Simulation summary

SnCdSCl2 in Cmcm, substitutional O impurity at the Cl site (O_Cl), substituted fraction x = 1/12
functional: r2SCAN0
remark: doubtful
computed maximum gap around the Fermi energy: 2.287 eV
experiment: undoped SnCdSCl2 (orthorhombic): band gap 2.87 eV

CaPS3 in P21/c, substitutional C impurity at the P site (C_P), substituted fraction x = 1/8
functional: r2SCAN50
remark: doubtful
computed maximum gap around the Fermi energy: 4.492 eV